Calculated properties

- ordered TiSi0.5Ge0.5 [P2/m], +1.5% biaxial strain in the (001) plane: GGA-PBE (remark: without LO-TO splitting) highest phonon wavenumber at q = 0 (without LO–TO splitting) 324 cm⁻¹
- ordered Ba0.5Sr0.5Hf0.5Ti0.5O3 [F-43m]: GGA-PBE (remark: doubtful: it includes the strain energy of another functional's geometry) formation energy per atom -3.23 eV atom⁻¹
- NbOBr3 [C2/m]: r²SCAN+D3(BJ) avg. NN distance at the Nb site (3 neighbors) 2.029 Å
- Ba3Ca [Fm-3m]: GGA-PBEsol cell volume per atom 49.8 Å3/atom
- YAlO3 [R32], +2% biaxial strain in the (0001) plane: HSE06@PBE calculated Eg (direct) 5.573 eV
- Sc2InN3 [P-3m1]: PET-OMat-S+D3(BJ) (machine-learned potential) cell volume per atom 11.7 Å3/atom
- Sn2PbSeTe2 [P3m1]: rSCAN (remark: doubtful: it includes the strain energy of another functional's geometry) formation energy per atom -0.39 eV atom⁻¹
- MnFe2Ni2 [I4mm], +1% uniaxial strain along [001]: GGA-PBE DOS near EF (about ±0.2 eV) 1.291 states/eV per atom, spin polarization near EF 4.50 %, largest local spin magnetic moment μ_spin 2.322 μ_B, E(ε) − E(0) 0.588 meV per atom, axial stress under uniaxial loading (tensile positive) 1.978 GPa
- Pt2Ni2GeSi [Cm]: SevenNet-l3i5 (machine-learned potential) (remark: doubtful: it relaxed to a cell whose proportions differ from the given one's by over 8%) bulk modulus 162 GPa
- InCuO [Cmme]: MACE-MPA-0 (machine-learned potential) cell volume per atom 17.7 Å3/atom
- GaCoO3 [Pm-3m], on the lattice of InCoO3: LDA calculated VBM–CBM gap 0.00 eV
- WSe3 [P6/mmm]: GGA-PBE DOS near EF (about ±0.4 eV) 0.744 states/eV per atom
- Ta3RuCo2Si3 [Pmma]: GGA-PBE lattice parameter a 11.20 Å, lattice parameter b 3.644 Å, length of lattice vector c 6.228 Å
- NbW2CN2 [C2]: GGA-PBE DOS near EF (about ±0.2 eV) 0.301 states/eV per atom
- Sn7Ge3Si2 [P3m1], -2.4% uniaxial strain along [1-100]: HSE03 calculated VBM–CBM gap 0.00 eV
- NbWO5 [Pmmm]: SevenNet-0 (machine-learned potential) cell volume per atom 14.3 Å3/atom
- TaNbVN3 [P3m1], +1.5% uniaxial strain along [0001]: LDA E(ε) − E(0) 5.183 meV per atom, axial stress under uniaxial loading (tensile positive) 11.96 GPa
- cubic SrRuO3 [Pm-3m], at 3 GPa: PW91 (remark: not the ground state) DOS near EF (about ±0.2 eV) 0.471 states/eV per atom, spin polarization near EF -0.43 %, largest local spin magnetic moment μ_spin 1.195 μ_B [measured: SrRuO3 (perovskite, Pnma) at ambient pressure: ordered moment = 1.4 μB (for Ru, neutron diffraction)]
- Cu: GGA-PBE bulk modulus 139 GPa [measured: bulk modulus = 138 GPa (fcc)]
- PbSnS2 [R3m]: optB86b-vdW+U calculated Eg (direct) 0.916 eV
- SiO2 [P212121], +0.75% biaxial strain in the (100) plane: Vashishta (force field) E(ε) − E(0) 0.333 meV per atom, average in-plane stress (σxx + σyy)/2 (tensile > 0) 0.515 GPa
- C15 NbCr2 [Fd-3m], -2% biaxial strain in the (111) plane: GGA-PBEsol calculated VBM–CBM gap 0.00 eV
- NaLaTi2O6 [Fm-3m]: GGA-PBE total energy with respect to the P4/mmm structure 37.40 meV per atom
- ordered In0.5Ga0.5Sb0.5As1.5 [P3m1]: GGA-PBE cell volume per atom 28.7 Å3/atom
- K2Hg3Ge2Se8 [C2]: HSE06@PBE calculated Eg (direct) 2.152 eV
- Pd [Fm-3m]: GGA-PBEsol bulk modulus 204 GPa [measured: bulk modulus = 190.9 GPa (fcc)]
- Li2TaNbO6 [C2], +2% biaxial strain in the (100) plane: r²SCAN lattice parameter a 5.019 Å, lattice parameter b 9.820 Å, length of lattice vector c 5.140 Å, theoretical density 5.124 g/cm3, average nearest-neighbor distance 1.974 Å, minimum first-shell distance around Li 2.034 Å
- Sr2RuSnO6 [P4/mmm]: r²SCAN DOS near EF (about ±0.2 eV) 0.169 states/eV per atom, spin polarization near EF -91.36 %
- ordered Mg0.5Zn0.5O [I41/amd]: GGA-PBEsol calculated VBM–CBM gap 1.92 eV [measured: Mg0.5Zn0.5O (alloy): band gap = 4.5 eV (film)]
- Y3NiGe2 [Pnma]: GGA-PBE cell volume per atom 22.4 Å3/atom
- SnS, sheet: HSE03 calculated VBM–CBM gap 1.74 eV
- PtNiGeSi [Pmc21]: revPBE DOS near EF (about ±0.2 eV) 0.277 states/eV per atom